- TiMoN2 (P6_3/mmc): PBEsol density of states within about 0.4 eV of the Fermi level 0.521 states/eV per atom
- Ge2CO2 (I-4m2), (001) biaxial strain ε_∥ = -0.5%, ordered-cell indexing: PBE+D3(BJ) lattice constant a 3.115 Å, lattice constant c 12.61 Å
- MgZnGa4O8 (F-43m), neutral V_Ga defect, simulation box of 28 atoms: vdW-DF-C09 calculated widest gap near the Fermi level 2.039 eV, calculated gap between filled and empty levels 0.000 eV; vs measured: undoped Zn0.5Mg0.5Ga2O4 (alloy, spinel, Fd-3m): band gap 4.75 eV (single crystal)
- theta-alumina(100) slab (C2/m), film thickness 5.8 Å: HSE06 calculated smallest direct gap 6.004 eV; vs measured: bulk Al2O3 (sapphire, R-3c): band gap 9.0 eV
- B1 lithium chloride(001) slab, film thickness 12.7 Å: HSEsol electron affinity 0.96 eV
- Ni2SiGe(010) slab (Pmc2_1), film thickness 16.9 Å: PBEsol surface energy 2.27 J/m2
- TaNbO5(010) slab (P2_1/m), film thickness 5.7 Å: PBEsol mean distance to the nearest neighbour 1.864 Å, distance between the film's outermost nuclei 5.158 Å, shortest distance between two atoms 1.800 Å
- thallium fluoride-I, nanosheet, 1-layer: rev-vdW-DF2 ionization energy 5.93 eV
- TiMo3C2N2 (P3m1): HSEsol largest spin moment on one atom 0.423 μB
- Hf3Nb2C5 (R-3m): optB88-vdW density of states within about 0.4 eV of the Fermi level 0.279 states/eV per atom
- TaC (tantalum carbide) (P6_3mc), P_Ta defect (site 2 of 2), substituted fraction x = 1/16: LAK (remark: doubtful: it includes the strain energy of another functional's geometry) substitution energy 1.31 eV
- SrMn2O4 (C2/c): PBE+U largest spin moment on one atom 3.787 μB